DFT results

formula & space group & case & method & remark & result \\
\hline
Hf$_3$Zr$_2$N$_4$ (hafnium zirconium nitride) & C2/m & at 7.5 GPa & r²SCAN & - & longest center-to-vertex distance in the Hf coordination polyhedron 2.262 Å; ΔV/V$_0$ -2.987 % \\
Hf2O3 & C2/m & +0.75% uniaxial strain along [010] & r²SCAN & - & longest center-to-vertex distance in the Hf coordination polyhedron 2.226 Å; average transverse strain -0.285 % \\
orthorhombic-I hafnium oxide & - & -1% uniaxial strain along [100] & r²SCAN & - & longest center-to-vertex distance in the Hf coordination polyhedron 2.198 Å; average transverse strain 0.229 % \\
HfMoSn2S8 & C2/m & +1.6% biaxial strain in the (001) plane & r²SCAN & - & longest center-to-vertex distance in the Hf coordination polyhedron 2.554 Å; perpendicular strain ε$_⊥$ along the (001) normal -0.648 % \\
ordered Hf$_{0.5}$Zr$_{0.5}$Ga & C2 & -4.5% biaxial strain in the (100) plane & r²SCAN & doubtful & longest center-to-vertex distance in the Hf coordination polyhedron 3.014 Å \\
Hf$_4$FeCuP$_2$ (hafnium iron copper phosphide) & Pm & +3% uniaxial strain along [001] & r²SCAN & - & longest center-to-vertex distance in the Hf coordination polyhedron 3.074 Å; average transverse strain -0.832 % \\
TiHf$_2$SiO$_8$ & P2/m & at 9 GPa & r²SCAN & - & longest center-to-vertex distance in the Hf coordination polyhedron 2.072 Å; ΔV/V$_0$ -3.320 % \\